Calculated properties

Task: estimate the r2SCAN+rVV10 result for Ti2SeS3 (space group P-3m1).
Answer: theoretical band gap 0.00 eV

Task: estimate the DD-r2SCANH with spin-orbit coupling result for orthorhombic barium disilicide (space group Pnma, No. 62).
Answer: theoretical band gap 1.40 eV
When it is measured, the band gap is 1.3 eV.

Task: estimate the DFT-r2SCAN result for Dy6BiO12 (space group R-3) (remark: 4f levels left out).
Answer: theoretical band gap 0.50 eV

Q: What does TASK give for Be2Ga2O5 (space group Ima2, No. 46)?
A: The theoretical band gap is 3.77 eV.

Q: What does DFT-HSE06 give for Cu9Cd3SnSb3S13 (space group P1, No. 1)?
A: The theoretical band gap is 1.96 eV.

Q: What does DFT-HSE06 give for HgBe4TeSe3 (space group R3m)?
A: The theoretical band gap is 0.57 eV.

Task: estimate the DFT-HSE06 result for Ge2As2Te5 (space group P3m1, No. 156) (remark: without spin-orbit coupling).
Answer: theoretical band gap 0.12 eV

Q: What does DD-r2SCANH with spin-orbit coupling give for RbKMgCl4 (space group Pnma, No. 62)?
A: The theoretical band gap is 9.16 eV.

Task: estimate the DFT-HSE06 result for CaGaSiAs3 (space group Cc, No. 9).
Answer: theoretical band gap 1.82 eV

Q: What does DFT-HSE06 give for CsPrMgCd2S5 (space group P3m1, No. 156) (remark: 4f levels left out)?
A: The theoretical band gap is 2.97 eV.

Q: What does DFT-HSE06 give for MnGa2Ge (space group P42/mnm, No. 136)?
A: The theoretical band gap is 0.11 eV.

Task: estimate the DFT-r2SCAN result for Li6Mg2CdSi3Te12 (space group I-4, No. 82).
Answer: theoretical band gap 2.11 eV

Task: estimate the DD-RSH-CAM with spin-orbit coupling result for YBiAl2O6 (space group R3, No. 146).
Answer: theoretical band gap 4.48 eV

Task: estimate the r2SCAN+U result for FeO (space group I-4m2).
Answer: theoretical band gap 0.78 eV

Q: What does DFT-HSE06 give for TlCuThTe3 (space group Cmcm, No. 63)?
A: The theoretical band gap is 1.59 eV.

Task: estimate the G0W0 with spin-orbit coupling result for barium perrhenate (space group P31m, No. 157).
Answer: theoretical band gap 7.01 eV